Simulation summary

hexagonal BN, Er atom occupying a B lattice site by DD-RSH-CAM -> lowest stable charge -1 e
cubic Y2O3 [Ia-3], Mo on Y's site, on the 8a site with 6 O neighbours at a mean 2.28 Å by HSE06 (remark: the carriers may be the host's own; a charge may not be stable) -> lowest stable charge -1 e
trigonal Te [P3121], interstitial As by HSE06 (remark: a lower state may be missing; a further charge may be stable; this method missed its lab check) -> lowest stable charge -1 e
ordered Hf0.5Zr0.5O2 [#65], point defect B_i by DD-RSH-CAM (remark: a lower state may be missing; the carriers may be the host's own; a charge may not be stable; this method missed its lab check) -> lowest stable charge -5 e